Calculated properties

crystal  system  method  remark  result
H-terminated Si(001)-(2×1)  reaction Si2H6(g) + H* → Si2H5* + H2(g) (exchange with a surface group; the molecule's Si atom gives one of its own H atoms to the leaving group, and takes the surface's) at a surface Si atom, cell cross-section 2.36 nm² parallel to the surface  transition-state theory on RPBE//r2SCAN+rVV10  not checked against measurements  log10 of the gas-surface reaction rate in s⁻¹ per free site at a reactant gas pressure of 1 Torr and 400 °C -13.8; log10 of the gas-surface reaction rate in s⁻¹ per free site at a reactant gas pressure of 1 Torr and 600 °C -9.7; log10 of the gas-surface reaction rate in s⁻¹ per free site at a reactant gas pressure of 1 Torr and 800 °C -7.1; log10 of the gas-surface reaction rate in s⁻¹ per free site at a reactant gas pressure of 1 Torr and 1000 °C -5.3
ZnMe2 adsorbed on hydroxylated monoclinic ZrO2(-111), with 4.5 bridging OH per nm²  coverage 0.75 per nm², intact  RPBE-D3//r2SCAN+rVV10  not checked against measurements; a bond of the surface opens  binding energy to the surface (negative if bound) -0.79 eV
gas-phase dissociative ionization e⁻ + Ga(NEt2)3 → Ga(NEt2)2⁺ + NEt2 + 2 e⁻  -  ωB97M-V//ωB97X-D3(BJ)  not checked against measurements  reaction threshold energy from thermochemistry at 0 K 8.76 eV
amorphous InGaZnO4 quenched at 270 K/ps  In atom (bonded to 4 O and 1 H; to 5 O without the defect; 1.96 Å from the defect) at an O vacancy holding one H (charge +1; as H on metal; the missing O was bonded to 1 In, 1 Ga and 1 Zn; nearest metals Ga at 2.0 Å, In at 2.1 Å, Zn at 2.7 Å, In at 3.1 Å and Ga at 3.4 Å)  r²SCAN  not checked against measurements; a learned potential made the glass; without the cell's charged background, about 0.2 eV higher per unit of positive charge; with the core hole its sign may differ  In 1s XPS binding energy shift (initial-state approximation) referenced to the mean of all In sites in the defect-free film 0.23 eV; ΔEB(In 1s, initial state) with respect to the same site in the defect-free cell 0.48 eV
cubic In2O3  silver on the indium site, In site with C2 symmetry, neutral charge state, defect concentration 1 × 10²⁰ cm⁻³  r2SCAN + T-matrix and Boltzmann transport  this method missed its lab check; the change in the bonds probably reaches beyond the atoms calculated  average mass-only phonon-defect scattering rate at 0.5 THz 5.8e-05 ns⁻¹; average mass-only phonon-defect scattering rate at 1 THz 0.00093 ns⁻¹; average mass-only phonon-defect scattering rate at 1.5 THz 0.0050 ns⁻¹; average mass-only phonon-defect scattering rate at 2 THz 0.018 ns⁻¹; average mass-only phonon-defect scattering rate at 3 THz 0.13 ns⁻¹; average mass-only phonon-defect scattering rate at 4 THz 0.45 ns⁻¹
freestanding HfO2 membrane with (110) faces and 12 cation layers, derived from the cubic Fm-3m polymorph  adsorbate-free, no symmetry breaking allowed  r2SCAN+rVV10  not checked against measurements; keeps its phase only while its symmetry is held  ⟨d_bond⟩ in cation layer 1 from the surface (both faces averaged) 2.103 angstrom; ⟨d_bond⟩ in cation layer 2 from the surface (both faces averaged) 2.177 angstrom; ⟨d_bond⟩ in cation layer 3 from the surface (both faces averaged) 2.178 angstrom; ⟨d_bond⟩ in cation layer 4 from the surface (both faces averaged) 2.182 angstrom; ⟨d_bond⟩ in cation layer 5 from the surface (both faces averaged) 2.181 angstrom; ⟨d_bond⟩ in cation layer 6 from the surface (both faces averaged) 2.182 angstrom
bare Co(0001)  reaction Hf(NMe2)4 → Hf(NMe2)3* + NMe2* (Hf(NMe2)4 = tetrakis(dimethylamido)hafnium) at a full inhibitor layer of acetylacetone (enol) (bound by Hacac → C5H7O2* + ½ H2; 2.7 per nm²), 1.47 nm² cell, gas at 10 Pa  transition-state theory on r2SCAN+rVV10  not checked against measurements; a structure isn't fully relaxed; from a constrained structure, not a true saddle; the final products' energy is unknown; with estimated vibrations  log10 of the net rate per site in s⁻¹ at 150 °C, ignoring competing reactions -41.5; log10 of the net rate per site in s⁻¹ at 250 °C, ignoring competing reactions -34.6; log10 of the net rate per site in s⁻¹ at 350 °C, ignoring competing reactions -29.9
gas-phase dissociation EtSH → CH2SH + CH3  parent molecule: ethanethiol  CCSD(T)//ωB97X-D3(BJ)  not checked against measurements  dissociation energy at 0 K 3.53 eV